DFT results

[TPSS] Cu3Au-type MnPt3: net spin moment = 1.07 Bohr magnetons per atom [experimental value: saturation moment per atom = 1.03 μB (Cu3Au type, 77 K)]